CrPd3 (space group Pm-3m, no. 221)
functional: PBEsol
net magnetic moment μ: 0.65 μB per atom

CaPtZn3 (space group Cmcm, no. 63)
functional: r2SCAN
enthalpy of formation: -0.52 eV/atom

Bi4SeTe5 (space group C2/m), (010) surface, 8.7 Å film
functional: HSE06
VBM depth below vacuum: 5.24 eV

AgCd2GaS4 (space group I-42m, no. 121)
functional: PET-OMAD-S (machine-learned potential)
stiffness matrix element C44: 26.74 GPa
VRH Poisson's ratio: 0.360
longitudinal acoustic velocity (polycrystalline average): 4.306 km s⁻¹
polycrystalline shear wave velocity: 2.012 km s⁻¹
θ_D from elastic constants: 237.8 K

Ru3Co3Ni2Al4 (space group P2/m, no. 10)
functional: SevenNet-l3i5 (machine-learned potential)
G_VRH: 71.87 GPa
isotropic Young's modulus in the Voigt–Reuss–Hill (VRH) scheme: 192.7 GPa
VRH Poisson's ratio: 0.341
longitudinal acoustic velocity (polycrystalline average): 6.130 km s⁻¹
polycrystalline shear wave velocity: 3.014 km s⁻¹
θ_D from elastic constants: 436.1 K

InSbS2Se (space group P2_1/m, no. 11)
functional: PET-MAD-S 1.6+D3(BJ) (machine-learned potential)
volume per atom: 25.9 Å³/atom

Hf2ZrN2(11-20) surface (space group R3m, no. 160), 8.0 Å film
functional: r2SCAN
γ_surf: 2.39 J/m^2

TaRhNiZn(100) surface (space group I-4m2, no. 119), 5.8 Å film
functional: HISS
remark: doubtful: it includes the strain energy of another functional's geometry
γ_surf: 2.57 J/m^2

TaW3 (space group P4/mmm), Ti substituting for W (next to 8 W), 1 in 24
functional: HSEsol
density of states N(E) averaged over approximately E_F ± 0.4 eV: 0.376 states/eV per atom

VMoNbS6, 2D sheet
functional: HISS
calculated largest gap near E_F: 1.182 eV
calculated energy separation between the highest filled and lowest empty states: 0.643 eV

Pt3Pd2Zn4 (space group P-3m1, no. 164), neutral palladium monovacancy, 36-atom cell
functional: TM
density of states N(E) averaged over approximately E_F ± 0.4 eV: 0.322 states/eV per atom

InNbO4 (space group Pnc2, no. 30), neutral interstitial niobium, 24-atom cell
functional: LDA
calculated largest gap near E_F: 1.596 eV
calculated energy separation between the highest filled and lowest empty states: 0.000 eV

marcasite-type OsTe2(010) surface, 12.8 Å film
functional: r²SCAN+rVV10
remark: doubtful: the gap is so narrow that the bands may be crossed or inverted
calculated smallest direct gap: 0.300 eV

RuZn4(110) surface (space group I4/m, no. 87), 4.4 Å film
functional: HSE06
density of states N(E) averaged over approximately E_F ± 0.2 eV: 0.358 states/eV per atom

AlN, silver atom occupying an aluminum lattice site, 1 in 36
functional: SevenNet-0 (machine-learned potential)
substitution energy: 6.80 eV

Sc5SbSe4 (space group C2/m), Cl substituting for Se (site 1 of 2), 1 in 12
functional: OFR2
remark: doubtful: it includes the strain energy of another functional's geometry
substitution energy: 0.94 eV